Simulation summary

formula & symmetry & method & remark & result \\
\hline
hexagonal Fr3Al2H9 & P6_3/mmc & r²SCAN & - & mean atomic volume 19.0 Å^3/atom \\
monoclinic La2Ru2Ga & C2/c & r²SCAN & - & (ρλ)_max (worst transport axis) 55.7 ×10⁻¹⁶ Ω m² \\
rhombohedral Zr2GeTe & R3m & r²SCAN & - & real part of the dielectric function at 633 nm 6.1; ε″(633 nm) 17 \\
tetragonal Ba2Zn3Ga4Al & P-4m2 & r²SCAN & - & minimum Zn–Ga interatomic distance 2.64 Å; minimum Ga–Al interatomic distance 2.66 Å; minimum Ba–Ga interatomic distance 3.41 Å \\
orthorhombic Hf2Co2Cu & Immm & r²SCAN & metallic, and in good metals electrons carry most of the heat & Pugh's ductility index (B/G) 3.15; vl 4.41 km/s; S-wave velocity VS 2.08 km/s; mean sound velocity vm 2.34 km/s; Debye temperature 282 K; minimum lattice thermal conductivity 0.78 W/mK \\
Cu4AuZn8 & I4/mmm & r²SCAN & - & Cu–Cu nearest-neighbor distance 2.47 Å; minimum Cu–Zn interatomic distance 2.47 Å; minimum Au–Zn interatomic distance 2.86 Å \\
monoclinic Hg2C2S3I4 & P2_1/c & r2SCAN+rVV10 shifted to the HSE06 gap & - & refractive index at 589 nm at 27° to the c axis 2.37; real part of the refractive index for E ∥ b at 589 nm 2.47; refractive index at 589 nm for light polarized at 26° to a 3.04 \\
cubic Ca4Pd7Au6 & Im-3m & r²SCAN & metallic, and in good metals electrons carry most of the heat & Pugh's ductility index (B/G) 5.61; vl 3.45 km/s; S-wave velocity VS 1.31 km/s; mean sound velocity vm 1.49 km/s; Debye temperature 166 K; minimum lattice thermal conductivity 0.47 W/mK \\
orthorhombic Y3Pd3In2Sn & Amm2 & r²SCAN & - & elastic shear modulus 38.8 GPa; Young's modulus (Y) 103 GPa; Poisson ratio 0.32; mass per unit volume 7.95 g/cm³; inverse volume compressibility 97.4 GPa; elastic anisotropy (universal index) 1.0 \\
orthorhombic LuPtSi & Pnma & r²SCAN & - & elastic shear modulus 71.6 GPa; Young's modulus (Y) 186 GPa; Poisson ratio 0.30; mass per unit volume 12.4 g/cm³; inverse volume compressibility 150 GPa; elastic anisotropy (universal index) 0.30 \\
Cu3ZnCr4O12 & Im-3 & r2SCAN+U & - & frequency of the uppermost O NQR line 1.20 MHz \\
Sc7Ni2S2 & Imm2 & r²SCAN & - & saturation magnetization 0.034 T; P(EF) 9 % \\